formula; space group; system; functional; formation enthalpy [eV]
Rh5Mo3; Amm2; neutral Mo vacancy (site 2 of 3), 32-atom supercell, Mo-rich conditions; MACE-MPA-0 (machine-learned potential); 2.12